Calculated properties

Task: estimate the ωB97M-V//r2SCAN+rVV10 result for BuOH adsorbed on amorphous SiO2 with 4.1 Si-CH3 per nm² (coverage 0.69 per nm², intact) (remark: not checked against measurements; one small patch, and a learned potential made the glass).
Answer: adsorption energy (negative if bound) -0.66 eV

Task: estimate the r2SCAN+rVV10 result for SiMe2Cl2 adsorbed on fluorinated α-Al2O3(0001), with 15.3 bridging F per nm² (coverage 0.73 per nm², intact) (remark: not checked against measurements).
Answer: adsorption energy (negative if bound) -0.33 eV

Task: estimate the r2SCAN+rVV10 result for MeOH adsorbed on bare Si(100), with buckled dimers (p(2×2)) (coverage 0.85 per nm², intact) (remark: this method missed its lab check).
Answer: adsorption energy (negative if bound) -1.21 eV